Calculated properties

MS-PBEl run on CrPt5 (Cm) finished: DOS within ~0.4 eV of EF = 1.084 states/eV per atom, spin polarization near EF = 29.53 %, largest local spin magnetic moment μ_spin = 2.758 Bohr magnetons
hybrid DFT (HSE06) run on RbScHgBr6 (11-20) surface (P312), film thickness 3.5 Å finished: ionization potential = 7.6 eV
rSCAN run on ZrMoSi (Pnma), W substituting for Mo, 25% W finished: DOS within ~0.4 eV of EF = 0.427 states/eV per atom
PET-OMat-S (machine-learned potential) run on Ta5Si3 (pentatantalum trisilicide) (Fmmm), Si-site Fe (10-fold site), 1 of 12 replaced finished: energy of substitution = 1.6 eV
hybrid DFT (HSE06) run on HfPdAu2 (001) surface (Pmmn), film thickness 10.0 Å (remark: doubtful: it includes the strain energy of another functional's geometry) finished: surface formation energy = 1.4 J/m2
MVS run on MoSn3S4Te4 (Cm), neutral Mo interstitial, 24-atom cell finished: DOS within ~0.4 eV of EF = 0.312 states/eV per atom
hybrid DFT (HSE06) run on MoAlN2 (P3m1) finished: DOS within ~0.2 eV of EF = 0.605 states/eV per atom, average electron speed at the Fermi level = 2.859 10⁵ m/s
HSEsol run on TiAlN (I-4m2), (100) surface, 6.2 Å film finished: work function = 3.5 eV
vdW-DF-C09 run on RbLuO2 (P63/mmc) finished: electron effective mass m* = 0.36 m_e
DFT (PBEsol) run on CuGe3As4 (010) surface (Pmn21), film thickness 13.3 Å finished: DOS within ~0.2 eV of EF = 0.358 states/eV per atom
DFT (PBEsol) run on Ca2Pt3PdSi4 (C222), neutral Pt self-interstitial, 30-atom host supercell, chemical potentials taken from the elemental phases (remark: doubtful) finished: formation energy = 1.1 eV
DFT (r2SCAN) run on VFe2Pt2 (100) surface (C2/m), film thickness 8.9 Å (remark: doubtful: it includes the strain energy of another functional's geometry) finished: surface formation energy = 2.3 J/m2
rev-vdW-DF2 run on W2O3I4 (C2/m) finished: mean atomic volume = 26 Å³ per atom
DFT (r2SCAN) run on Ir2Ni3Cu3Al8 (P4mm), Zn substituting for Cu (next to 8 Al, 1 Cu and 5 Ir), 1 in 6 finished: energy of substitution = 0.7 eV
DFT (r2SCAN) run on MgZrRhCu (F-43m), neutral Mg vacancy defect, 32-atom host supercell, chemical potentials taken from the elemental phases finished: formation energy = 2.4 eV
DFT (r2SCAN) run on GaAl2N2P (P3m1), Al-site Pb (site 3 of 4), 1 of 16 replaced finished: energy of substitution = 3.6 eV
DFT (LDA) run on MgZrSb, (100) film, about 11 Å thick (on the ordered crystal's own axes), with Cd for the outermost Mg finished: DOS within ~0.2 eV of EF = 0.443 states/eV per atom
DFT (PBEsol) run on Ti2TaNbCo12 (P4/mmm), Ti-site Mo, 1 of 4 replaced finished: energy of substitution = 0.7 eV
DFT (r2SCAN) run on Au2Al (Cmc21), neutral Au vacancy (10-fold site), 36-atom cell finished: DOS within ~0.4 eV of EF = 0.288 states/eV per atom
PET-MAD-S 1.6 (machine-learned potential) run on Fr3OI (P63/mmc) finished: mean atomic volume = 44 Å³ per atom
DFT (r2SCAN) run on Mg2MnCl6, nanosheet finished: ionization potential = 7.0 eV
PET-OMAD-S (machine-learned potential) run on Pb3CdTe4 (Cmmm) finished: VRH shear modulus G = 19.63 GPa, VRH Young's modulus = 51.22 GPa, Poisson's ratio νH in the Hill approximation = 0.304, longitudinal acoustic velocity (polycrystalline average) = 2.930 km s⁻¹, transverse sound velocity vt of the polycrystalline aggregate = 1.554 km s⁻¹, θD from the mean sound velocity = 163.2 K
TASK run on Zr6AuSn (Pm-3) finished: DOS within ~0.4 eV of EF = 0.703 states/eV per atom
DFT (PBEsol) run on BaPb3 (0001) surface (R-3m), film thickness 5.7 Å finished: surface formation energy = 0.4 J/m2